Computed values

According to r²SCAN+rVV10, Mn2TeS6 (C2/m) has a vibrational free energy at 50 K of 41 meV per atom, a vibrational free energy at 100 K of 38 meV per atom, a vibrational free energy at 200 K of 24 meV per atom, a vibrational free energy at 298 K of 0.0 meV per atom, a vibrational free energy at 600 K of -114 meV per atom and a vibrational free energy at 1000 K of -324 meV per atom.